According to DFT (r2SCAN), CsBiO3 in #148 has an O 2p electron count per atom (filled states) of 5.0 and a centroid of the occupied O 2p PDOS (E_VBM = 0) of -1.25 eV.